{"formula": "V2Fe3Pt3", "sg": "Pmmm", "xc": "MGGAC", "remark": "doubtful", "density of states N(E) averaged over approximately E_F ± 0.2 eV [states/eV per atom]": 0.501, "spin polarization near E_F [%]": -76.10, "largest on-site spin moment [Bohr magnetons]": 3.089}
{"formula": "Co4NiAl5", "sg": "P4/mmm", "xc": "vdW-DF-C09", "density of states N(E) averaged over approximately E_F ± 0.2 eV [states/eV per atom]": 0.514}
{"formula": "Hf2Mn2N", "sg": "Cmmm", "xc": "PBEsol+SOC", "net magnetic moment μ [Bohr magnetons per atom]": 0.83}
{"formula": "SrCuGe", "sg": "P63/mmc", "xc": "r²SCAN", "bulk modulus K [GPa]": 59}
{"formula": "orthorhombic NiGe", "sg": "Pnma", "case": "sheared by +2.25% between the [010] and [100] axes", "xc": "vdW-DF2", "density of states N(E) averaged over approximately E_F ± 0.2 eV [states/eV per atom]": 0.325}
{"formula": "VNiSb", "sg": "P63/mmc", "xc": "PBEsol+SOC", "calculated VBM–CBM gap [eV]": 0.00}
{"formula": "ordered Cd0.5Hg0.5Se0.25Te0.75", "sg": "Fmm2", "xc": "HSE06", "volume [Å³/atom]": 33.7}
{"formula": "B6As5Sb", "sg": "Cm", "case": "+1% isotropic strain within the (001) plane", "xc": "r²SCAN", "CBM effective mass [m0]": 0.29}